Ga diffusion along the (10-12)[1-210] symmetric tilt grain boundary in hcp Ru by RPBE (remark: the same calculation in r2SCAN missed its lab check) => migration energy of the Ga–vacancy pair on Ru sites along [1-210] 2.05 eV, migration energy of the Ga–vacancy pair on Ru sites along [10-1-1] 2.43 eV, Ga interstitial(cy) migration barrier along [1-210] 0.71 eV